First-principles data

SrTl₃, (111)-oriented film, about 8 Å thick, with Ba for the outermost Sr | optB88-vdW (remark: doubtful: the k-mesh, or the interpolation on it, may be too coarse) | density of states N(E) averaged over approximately E_F ± 0.2 eV 0.724 states/eV per atom
RbMg3CdP3 (Pmm2) | RS-DDH | computed energy band gap 2.00 eV
CaGeZn (P6̄2m, no. 189) | SevenNet-l3i5 (machine-learned potential) | C44 29.01 GPa | Poisson's ratio from the Hill-averaged bulk and shear moduli 0.299 | aggregate compressional wave velocity V_P 4.173 km s⁻¹ | transverse elastic wave velocity in the polycrystal 2.233 km s⁻¹ | Debye temperature derived from elastic moduli 269.3 K
VIrCoGa (F-43m), Au substituting for Co, 1 in 8 | PBEsol+DMFT | maximum dynamically screened moment of a d shell in the paramagnetic state 1.303 Bohr magnetons | largest unscreened (instantaneous) d-shell local moment 1.891 Bohr magnetons
HfS₂Se₄Sn₂ (C2/m, no. 12), freestanding sheet, 2 layers | rVV10 | conduction band minimum below the vacuum level 5.82 eV
CsO₄OsRb₂ (I4̄m2, no. 119), iridium atom occupying an osmium lattice site, 1 in 4 | LDA (remark: doubtful: the run may have ended in a false, metastable or unconverged electronic or spin state) | density of states N(E) averaged over approximately E_F ± 0.4 eV 0.651 states/eV per atom | spin polarisation of the electronic states near the Fermi level 23.11 % | net magnetic moment of the simulation cell (spin only) 2.58 Bohr magnetons | largest atomic spin magnetic moment 0.465 Bohr magnetons
Mg₂PtSr (R3m, no. 160) | r2SCAN+SOC | density of states N(E) averaged over approximately E_F ± 0.4 eV 0.518 states/eV per atom
La₄O₁₀PbSn (P2/m, no. 10) | PBEsol | average ε_∞ 5.772 | zero-frequency electronic refractive index (directional average) 2.403